Calculated properties

crystal & case & functional & remark & result \\
\hline
amorphous In-Ga-Zn oxide (In:Ga:Zn = 1:3:2) & Ga atom (bonded to 4 O; to 5 O without the defect; 3.61 Å from the defect) at an O vacancy holding two H (charge 0; as two H on metals; the missing O was bonded to 2 In, 1 Ga and 1 Zn; nearest metals In at 1.6 Å, Ga at 1.8 Å, Zn at 2.7 Å, In at 3.3 Å and Ga at 3.8 Å) & HSE06 on r²SCAN geometries & such values missed their lab check; a learned potential made the glass; the structure isn't a minimum in HSE06; includes a lasting rearrangement of the glass & quadrupole coupling C_Q of ⁷¹Ga -15.1 MHz \\
Si(100)-(2×1) with two H per dimer, one on each dimer atom & pyridine adsorbed, 1.18 nm² surface unit cell, gas-phase pressure of 10 Pa & transition-state theory on rev-vdW-DF2//r²SCAN+rVV10 & not checked against measurements & log10 of the equilibrium fractional coverage by the intact molecule, ignoring reactions (250 °C) -9.7 \\